Calculated properties

With vdW-DF-cx, we obtain for Mo2TiWS8 (No. 25) a density of states within about 0.4 eV of the Fermi level of 0.313 states/eV per atom.
With DFT-LDA, we obtain for an AlCo2Ir(110) slab (No. 123) (7.4 Å thin film) a spin polarisation near the Fermi level of -13.17 % and a largest spin moment on one atom of 0.707 μB.
With HSE06 hybrid DFT, we obtain for In2AlGaMg2O8 (No. 8) a volume of 11 Å³/atom.
With PET-OMat-S (machine-learned potential), we obtain for a neutral In antisite on the Ga site in GaInAs2 (No. 115) (relative to the pure elements, supercell of 32 atoms) a formation energy of 0.2 eV.
With HSE06 hybrid DFT, we obtain for a neutral Nb vacancy (site 1 of 3) in Nb5Ta3P8 (No. 1) (calculated in a cell of 32 atoms) a calculated gap between filled and empty levels of 0.000 eV.
Calculations on a 2D form of arsenic(III) selenide (No. 12) (number of layers: 1) with r2SCAN+D3(BJ) yield a formation energy of 0.0 eV/atom.
With r2SCAN meta-GGA, we obtain for NbMnRh6 (P4/mmm) a lattice constant a of 5.428 Å and a lattice constant c of 3.839 Å.
With HISS, we obtain for UNI (P4/nmm) (remark: doubtful) a calculated band gap of 2.3 eV.
In experiments on SrO2 (I4/mmm), the density is 4.78 g/cm³. With DFT (PBEsol), we obtain for strontium peroxide (No. 62) a lattice constant a of 8.201 Å, a lattice constant b of 4.873 Å, a lattice constant c of 5.145 Å, a density of 3.864 g/cm³, a mean distance to the nearest neighbour of 1.824 Å and a mean distance from Sr to its 8 nearest neighbours of 2.532 Å.
With DFT (PBEsol), we obtain for a neutral Au antisite on the Na site (6-fold site) in Sn3AuNa2 (No. 194) (calculated in a cell of 24 atoms) a calculated gap between filled and empty levels of 0.000 eV.
With PBEsol+D3, we obtain for the (100) surface of Ba2CaB2S6 (C2/m) (9.9 Å film) (remark: doubtful: it includes the strain energy of another functional's geometry) a surface energy of 0.7 J/m2.
With SCAN+rVV10, we obtain for a NiPd3(0001) slab (No. 194) (8.8 Å thin film) a net magnetic moment of 0.5 μB/atom.
With HSE06 hybrid DFT, we obtain for a neutral Ta antisite on the Sn site in SnTa3 (No. 123) (calculated in a cell of 32 atoms) a density of states within about 0.4 eV of the Fermi level of 0.504 states/eV per atom.
Calculations on a MoWTaSi6(110) slab (No. 107) (9.1 Å thin film) with r2SCAN meta-GGA (remark: doubtful) yield a density of states within about 0.2 eV of the Fermi level of 0.462 states/eV per atom.
With r2SCAN meta-GGA, we obtain for F incorporated on the O sublattice (next to 3 Cd and 1 Cu) in Zn2CdCuO4 (No. 156) (dopant: F, 6.25%) a density of states within about 0.4 eV of the Fermi level of 0.228 states/eV per atom, a spin polarisation near the Fermi level of -60.21 %, a net spin moment of the cell of 3.008 μB and a largest spin moment on one atom of 0.546 μB.
Calculations on neutral interstitial C in Al3Cu2NiZrSc2 (No. 38) (calculated in a cell of 36 atoms) with DFT-LDA yield a density of states within about 0.4 eV of the Fermi level of 0.633 states/eV per atom.
With HSE06 hybrid DFT, we obtain for Bi incorporated on the Sn sublattice in GeSiCSn (No. 26) (1 in every 8 substituted) a density of states within about 0.4 eV of the Fermi level of 0.093 states/eV per atom.
Calculations on Al6CuNi2Rh3 (No. 12) with r2SCAN meta-GGA yield a density of states within about 0.4 eV of the Fermi level of 0.432 states/eV per atom.
With r2SCAN meta-GGA, we obtain for Sn2Au8SiGeSb4 (No. 12) a volume of 22 Å³/atom.
With BEEF-vdW, we obtain for a FePdOTe(101) slab (No. 129) (7.0 Å thin film) (remark: doubtful: it includes the strain energy of another functional's geometry) a surface energy of 0.6 J/m2.
With r2SCAN meta-GGA, we obtain for VTi4Ge3 (No. 15) a density of states within about 0.4 eV of the Fermi level of 0.772 states/eV per atom.
With HISS, we obtain for a CdPb2Te3(001) slab (No. 71) (19.9 Å thin film) (remark: doubtful: it includes the strain energy of another functional's geometry) a surface energy of 0.3 J/m2.
With DFT (PBEsol), we obtain for a GaAgScLa(110) slab (No. 216) (5.1 Å thin film) a work function of 2.8 eV.
Calculations on a MnRb2I6(111) slab (No. 225) (6.4 Å thin film) with PBEsol+DMFT yield a largest lasting moment of a d shell in the paramagnet of 3.749 μB and a largest instantaneous moment of a d shell of 3.916 μB.